Simulation summary

- gas-phase dissociation C3F8⁻ (much stretched) → n-C3F7 + F⁻, parent molecule: octafluoropropane: ωB97M-V//ωB97X-D3(BJ) (remark: not checked against measurements; the ion is at best metastable) ΔE_diss(0 K) 1.86 eV
- 2×1-reconstructed Si(100) with both atoms of each dimer terminated by one H apiece, reaction pyridine → C5H5N* (in which the surface's Si-Si bond parts), 1.18 nm² surface unit cell: rev-vdW-DF2//r²SCAN+rVV10 (remark: not checked against measurements) energy change of reaction from isolated reactants to adsorbed products -0.09 eV
- Al (Fm3̄m), Cd replacing Al at the coherent twin interface with (111) twin plane: PBEsol on rescaled r²SCAN geometries (VASP) (remark: not checked against measurements) segregation energy at the site closest to the fault plane (negative = bound) -0.024 eV
- polar orthorhombic (Pca21) HfO₂ with Lu on 6.25% of the cation sites and Ta on 6.25% of the cation sites, no applied stress, one SQS realization with cell contents Hf₂₈Lu₂Ta₂O₆₄: HSE06 (remark: not checked against measurements) Hill bulk modulus, BH 215 GPa, shear modulus (Voigt–Reuss–Hill average) 116 GPa
- aqueous conversion of [Al(C2H6O2)(H2O)5]³⁺ (octahedral, singlet, ligand bound by 1 alcohol OH, protonated at alcohol O and coordinated alcohol O) to [Al(C2H6O2)(H2O)4]³⁺ (octahedral, singlet, ligand bound by 2 alcohol OH, protonated at coordinated alcohol O ×2), balanced by liquid water; ligand, in any protonation state: ethylene glycol: ωB97M-V/SMD//B3LYP-D4 with 12 explicit outer waters and a learned potential's vibrations (remark: not checked against measurements; unsure by about 10 kJ/mol) standard-state Gibbs free energy change (25 °C) 2.0 kJ/mol
- zinc-blende GaP (F4̄3m), V(P)-V(Ga) pair, charge -3, spin 1/2, about Cs symmetry, nucleus: Ga with 4 P at 2.35 to 2.37 Å, 3.95 Å from the atom with the most spin, mean of 2 alike: r²SCAN on HSE06 geometries (remark: the isotropic part lacks core polarization; in a test radical the isotropic part was over 25% off the all-electron value) gallium-69 contact hyperfine constant 148 MHz, ⁶⁹Ga anisotropic hyperfine parameter b (A∥ = a + 2b) 5.77 MHz
- SiFI₂ adsorbed on Si-terminated PtSi(011) (axes b < a < c): rev-vdW-DF2 shortest adsorbate-surface Si-Si bond length 2.35 Å, F–Si bond length in the adsorbate 1.61 Å, Si–I bond length in the adsorbate 2.47 Å
- gaseous NbOF2⁻, singlet, anion of: difluorooxoniobium: ωB97M-V//ωB97X-D3(BJ) E(triplet) − E(singlet) 0.25 eV
- the gas-phase reaction Pd(PMe3)2 → Pd(PMe3) + PMe3: ωB97M-V//PBE0-D3(BJ) (remark: not checked against measurements) BDE at 298 K 147.5 kJ/mol, Gibbs free energy of reaction at 298 K and 1 bar 103 kJ/mol, Gibbs free energy of reaction at 500 K and 1 bar 69 kJ/mol, Gibbs free energy of reaction at 700 K and 1 bar 36 kJ/mol
- Cl substituting for Mo at the coincidence interface of tetragonal MoSi2(110) with bcc Ta(110), most stable site, one solute atom per 1.06 nm², matched at 3:7 surface cells, rotated by 24.7°, Ta strained by 1.4% and -3.1%: r2SCAN (remark: an idealized interface, with no sites tried inside the Ta; a lower, rearranged form isn't counted) shortest Cl–Ta interatomic distance involving the solute 2.30 Å, shortest Cl–Si interatomic distance involving the solute 2.70 Å, Q_Bader(Cl solute) -0.86 e, chlorine solute atomic volume from Voronoi analysis 15.1 Å3
- gaseous sulfur dioxide (SO2), S atom (bonded to 2 O), free gas-phase molecule: r²SCAN+rVV10 length of the S–O bond 1.44 Å
- InGaZnO₄ (amorphous), O atom (bonded to 2 In, 1 Ga and 1 Zn; 2.99 Å from the defect) at an O vacancy holding two H (charge +2; as one H on metal and a hydroxyl; the missing O was bonded to 1 In, 1 Ga and 1 Zn; nearest metals Ga at 1.8 Å, In at 2.4 Å, Zn at 2.5 Å, Zn at 3.0 Å and Ga at 3.6 Å): r2SCAN (remark: not checked against measurements; a learned potential made the glass; without the cell's charged background, about 0.2 eV higher per unit of positive charge; with the core hole its sign may differ) initial-state O 1s core-level shift (CLS) from the mean O binding energy in the defect-free film 0.52 eV, initial-state O 1s core-level shift (CLS) from the same atom's binding energy in the pristine structure 0.20 eV
- non-crystalline In–Ga–Zn oxide with [In]:[Ga]:[Zn] = 2:1:1, O atom (bonded to 3 In and 1 Zn; 3.26 Å from the defect) at interstitial H (charge -1; as a hydroxyl; nearest metals Zn at 2.1 Å, Zn at 2.3 Å, Ga at 2.3 Å, In at 2.7 Å and In at 3.0 Å): HSE06 on r²SCAN geometries (remark: such values missed their lab check; a learned potential made the glass; it may ionize in a larger cell; metals trap two of the electrons, and in HSE06 such forms are almost never as stable as charge +1) ¹⁷O NMR quadrupolar coupling parameter C_Q 3.85 MHz
- bixbyite In₂O₃ (Ia3̄), Sb(In), indium site of S₆ point symmetry, defect with charge +2 e: r2SCAN distance of the antimony atom from its nominal lattice position 0.00 Å
- clean copper (111) surface, reaction C5HF6O2* + H2O → Hhfac + OH* at a full inhibitor layer of hexafluoroacetylacetone (enol) (bound by Hhfac → C5HO2F6* + ½ H2; 2.7 per nm²), in-plane cell area 1.48 nm², pressure of the gas 10 Pa: transition-state theory on optB88-vdW//r²SCAN+rVV10 (remark: r2SCAN+rVV10 missed its lab check on layers' densities and losses; includes a rearrangement of the surface) log10 of net reaction events per site per second at 150 °C, disregarding competing reactions -6.9, log10 of net reaction events per site per second at 250 °C, disregarding competing reactions -5.6, log10 of net reaction events per site per second at 350 °C, disregarding competing reactions -4.7, log10 of net reaction events per site per second at 450 °C, disregarding competing reactions -4.1
- pristine TiN (100) facet, N atom (in C2H6N; bonded to 2 C, and to Ti of the surface) of reacted Sn(NMe2)4 (split into C6H18N3Sn (on Ti) and C2H6N (on Ti)), coverage 0.86 × 10¹⁴ cm⁻²: RPBE ΔSCF on r²SCAN+rVV10 geometries (remark: its lab check passed, but had no case like this; other products may be lower) EB(N 1s) (EF = 0, calibrated to one experimental line) 397.77 eV, N 1s CLS relative to the substrate component 0.55 eV
- decomposition of adsorbed CCC to adsorbed C2 and adsorbed atomic carbon over the Si-terminated (011) surface of MnP-structured RhSi (lattice constants b < a < c): harmonic transition-state theory on RPBE//rev-vdW-DF2 lg(k_fwd/s⁻¹) at 200 °C -9.9, lg(k_fwd/s⁻¹) at 300 °C -5.8, lg(k_fwd/s⁻¹) at 400 °C -3.0, log10 of the reverse rate coefficient in s⁻¹ per surface site at 300 °C, for unit coverages of the reacting species 0.4
- hydroxylated wurtzite ZnO(0001), with 5.6 bridging OH per nm², surface Zn atom (bonded to 4 O, and to Cl of the adsorbate; 1.2 Å below the adsorbate-free surface's top heavy atom) beside reacted BCl3 (split into BCl (on O) and 2 × Cl (on Zn)), coverage 0.92 per nm²: HSE06 ΔSCF on r²SCAN+rVV10 geometries (remark: its lab check passed, but had no case like this; the slab has an unscreened polarization field; the slab's own field lowers the top's lines by roughly 0.2 eV against the substrate's; other products may be lower) Zn 2p3/2 CLS relative to the substrate component 0.23 eV
- IrCl₂⁺ + H + 2e⁻ channel in electron ionization of gaseous IrHCl₂: B2GP-PLYP-D3(BJ)//ωB97X-D3(BJ) (remark: not checked against measurements) thermochemical threshold at 0 K 12.57 eV
- m-HfO₂, P(O), charge +2, spin 1/2, on the O site with 3 Hf at a mean 2.08 Å, about C1 symmetry, nucleus: O with 4 Hf at 2.12 to 2.28 Å, 2.77 Å from the atom with the most spin: DD-PBE0 on HSE06 geometries (remark: this charge is never the stable one) isotropic part of the ¹⁷O hyperfine tensor -17.4 MHz, uniaxial hyperfine constant b of the oxygen-17 nucleus (A∥ = a + 2b) -5.66 MHz, quadrupolar coupling constant χ of oxygen-17 0.62 MHz, net unpaired spin inside the atomic Voronoi polyhedron 0.042 electrons
- gas-phase ion-pair formation e⁻ + RuCpCl(CO)2 → RuCp(CO)2⁺ + Cl⁻ + e⁻: B2GP-PLYP-D3(BJ)//ωB97X-D3(BJ) (remark: not checked against measurements) thermochemical threshold at 0 K 6.72 eV
- C-doped Σ11(113)[11̄0] symmetric tilt grain boundary in bcc Mo, interstitial segregant, 1.01 atoms/nm² of boundary: r²SCAN + Landauer transport (remark: this method missed its lab check on pure metals' clean boundaries; may not be converged) additional specific resistance due to the solute -0.028 fΩ m², area-normalized resistance 0.830 fΩ m², average electron reflection coefficient 50.3 %, Landauer conductance per unit area 0.6063 ×10¹⁵ S/m²
- gaseous SnMe2I, name: iododimethyltin: B2GP-PLYP-D3(BJ)//ωB97X-D3(BJ) (remark: not checked against measurements; probably a little low, as the bonds to iodine come out too short) electron affinity (vertical) 1.67 eV, vertical electron detachment energy of the anion 2.81 eV
- non-crystalline In–Ga–Zn oxide with [In]:[Ga]:[Zn] = 3:1:2, O atom (bonded to 1 In and 2 Zn; 2.31 Å from the defect) at interstitial H (charge -1; as a hydroxyl; nearest metals Zn at 2.4 Å, Zn at 2.4 Å, Zn at 2.6 Å, In at 2.6 Å and In at 2.7 Å): r2SCAN (remark: such values missed their lab check; a learned potential made the glass; it may ionize in a larger cell; metals trap two of the electrons, and in HSE06 such forms are almost never as stable as charge +1) ¹⁷O NMR quadrupolar coupling parameter C_Q 4.56 MHz, ηQ 0.66
- the aqueous conversion of [Ta(C4H2O4)(OH)3(H2O)] (octahedral, singlet, ligand bound by 2 carboxyl O) to [Ta(C4H2O4)(OH)3(H2O)2] (octahedral, singlet, ligand bound by 1 carboxyl O), balanced by liquid water; ligand, in any protonation state: maleate: PBE0-D3(BJ)/SMD//B3LYP-D4 with no outer waters (remark: not checked against measurements) standard-state Gibbs free energy change (25 °C) 16.9 kJ/mol
- molybdenum silicide Mo₃Si (Pm3̄n), W(Si): LAK + defect scattering theory (remark: not checked against measurements) dρ_0/dc (c → 0) 18.6 μΩ cm per at.%
- layered hexagonal GaN alloyed with Sc (12.5% of the cation sublattice), flat layers imposed, no applied stress, one SQS realization with cell contents Ga₄₂Sc₆N₄₈: PBEsol (remark: not checked against measurements) relative energy (wurtzite phase = 0) 352.4 meV per formula unit
- IrF₆(g) + 3 HCHO(g) → Ir(s) + 3 CO(g) + 6 HF(g): ωB97M-V with measured sublimation enthalpies (remark: this method missed its lab check) 298 K reaction enthalpy -7.40 eV
- SiH₂N(C(CH₃)(NCH₃))(CH₃)* → Me-amd* + SiH₂* on the Si-terminated NiSi₂(111) surface, Me-amd: N,N'-dimethylacetamidinate: RPBE//rev-vdW-DF2 (remark: not checked against measurements) reaction energy relative to isolated adsorbed species, without coadsorbate interactions -0.04 eV
- hafnium zirconium oxide HfZrO₄ (Pc), Pt(Hf), total magnetic moment 0 μB for q = -2 and 1 μB for q = -3, metastable configuration at q = -2: DD-r²SCAN (remark: it has rearranged away from the named sites; one charge is never the lowest (negative U); such values missed their lab check) relaxation energy in charge state -2, from the equilibrium geometry of charge state -3 1.82 eV, SHR in charge state -2, from the geometry of charge state -3 42, ħΩ (charge -2, -2/-3 configuration coordinate) 39 meV, relaxation energy in charge state -3, from the equilibrium geometry of charge state -2 1.78 eV, SHR in charge state -3, from the geometry of charge state -2 59, ħΩ (charge -3, -2/-3 configuration coordinate) 27 meV
- gas-phase dissociative ionization e⁻ + AlMe2(dmae) → AlMe2⁺ + dmae + 2 e⁻, dmae: 2-dimethylaminoethoxo: ωB97M-V//ωB97X-D3(BJ) (remark: not checked against measurements) thermochemical threshold at 0 K 11.95 eV
- amorphous MgAl2O4, reaction Mg-O + H2O → Mg-OH + H-O of one molecule with one Mg-O bond, at one 2.14 Å bond picked for a low product, with the attacked Mg bonded to 5 O, and the leaving O to 2 Al and 2 Mg at angles of 106°, 116° and 130° to the bond: rev-vdW-DF2 on r²SCAN+rVV10 geometries (remark: not checked against measurements; a learned potential made the glass; other bonds change too; the search is unsure in glasses with a metal; includes a lasting rearrangement of the glass) relative energy ΔE of the reactant complex (free gas + empty glass = 0) -0.30 eV